Crystal	Space group	Case	Theory	Remark	Result
gas-phase dissociation NbCl5(py)⁺ → NbCl4(py) + Cl⁺	-	py: pyridine	ωB97M-V//ωB97X-D3(BJ)	not checked against measurements	reaction energy for dissociation at 0 K 6.37 eV
body-centered cubic tungsten	-	molybdenum–vacancy pair (Mo_W–V_W), in the lowest form on its migration path	RPBE	a rival form or path lies close; the same calculation in PBEsol missed its lab check	isotropic elastic dipole (positive for lattice expansion) -10.3 eV
rearranged a-Si3N4 with F and NH, loaded with 5.2 adsorbed HF per nm²	-	removal of one surface atom as NH3(g), 1.16 nm² cell	rev-vdW-DF2//r²SCAN+rVV10	not checked against measurements; a rebuilt layer, which a real surface needn't reach; an upper bound; one patch of a glass that a learned potential made	lowest removal energy found among the sites, with any ligands supplied by the surface 1.16 eV
Pt(111), with a quarter layer of O in fcc hollows (2×2)	-	O atom (in C9H9O3Ru; bonded to C; O-C 1.14 Å) of the adsorbed product of the step Ru(dmbd)(CO)3 → C9H9O3Ru* + H* (Ru(dmbd)(CO)3 dissociates at a C-H bond of one of the diene's methyls; dmbd = 2,3-dimethylbutadiene), coverage 0.94 per nm²	PBEsol ΔSCF on r²SCAN+rVV10 geometries	not checked against measurements; the program warned about the relaxation's electronic state; the product may have lower forms	ΔE_B(O 1s) with Φ of the adsorbate-free surface added, referenced to the O site bonded to C in gaseous Ru(2,3-dimethylbutadiene)(CO)3 -0.68 eV
hydroxylated hexagonal La2O3(0001) (rearranged, surface OH) with 5.0 HCl/nm² adsorbed	-	1.20 nm² cell	rev-vdW-DF2//r²SCAN+rVV10	a rebuilt layer, which a real surface needn't reach	vacuum level shift relative to the unmodified surface, referenced to the electrostatic potential deep in the slab 0.93 eV
TaSi2	P6222	free-standing 0.78 nm thick (10-11) film, 20 atomic layers, both faces Si-terminated and cut 0.67 Å above the next Si layer, 300 K, current along [11-2-3]	r2SCAN	not checked against measurements	ballistic conductance per unit width at E − E_F = -0.2 eV 1.60 G₀/nm; ballistic conductance per unit width at E − E_F = -0.1 eV 1.57 G₀/nm; ballistic conductance per unit width at E − E_F = +0.1 eV 2.36 G₀/nm; ballistic conductance per unit width at E − E_F = +0.2 eV 3.46 G₀/nm
amorphous InGaZnO_x (In/Ga/Zn molar ratio 1/1/2)	-	O atom (bonded to 1 Ga and 2 Zn; to 2 Ga and 1 Zn without the defect; 3.49 Å from the defect) at interstitial H (charge +1; as a hydroxyl; nearest metals Ga at 2.5 Å, Zn at 2.6 Å, Ga at 2.7 Å, In at 2.7 Å and In at 2.8 Å)	HSE06 on r²SCAN geometries	such values missed their lab check; a learned potential made the glass; includes a lasting rearrangement of the glass	¹⁷O quadrupolar coupling constant C_Q 5.48 MHz
gas-phase protolysis Nb((CH3)3CN)(N(CH3)2)3 + CH3CH(CH3)OH → Nb(CH3CH(CH3)O)((CH3)3CN)(N(CH3)2)2 + HN(CH3)2	-	-	PBE0-D3(BJ)//ωB97X-D3(BJ)	the same calculation in ωB97M-V missed its lab check on activation energies	ΔH‡(298 K) relative to separated reactants on the singlet surface -29.2 kJ/mol